Σ13 (31-40)[0001] symmetric tilt grain boundary in hcp Ti by r2SCAN meta-GGA (remark: a lower structure may exist) -> minimum Ti-Ti distance 2.59 angstrom